First-principles data

DD-PBE0 on HSE06 geometries predicts that fluorine substituting for oxygen adjacent to hafnium substituting for zirconium in monoclinic zirconia (P2₁/c) (charge 0, spin 1/2, on the O site with 3 Zr at a mean 2.09 Å, about C1 symmetry, nucleus: Zr with 7 O at 2.07 to 2.26 Å, 3.39 Å from the atom with the most spin) (remark: hardly checked against measurements for such a metal; the orbital term is left out, and may be large; the isotropic part lacks core polarization) has a ⁹¹Zr dipolar hyperfine term T (A∥ = a_iso + 2T) of 1.09 MHz.